[DD-RSH-CAM] macedonite (lead(II) titanate), P replacing Pb (PPb): nearest-neighbour P–O distance, charge state +3 = 1.44 Å, distance of the P atom from the lattice site, charge +3 = 1.03 Å, nearest-neighbour P–O distance, charge state +1 = 1.63 Å, distance of the P atom from the lattice site, charge +1 = 0.89 Å, nearest-neighbour P–O distance, charge state 0 = 1.63 Å, distance of the P atom from the lattice site, charge 0 = 0.88 Å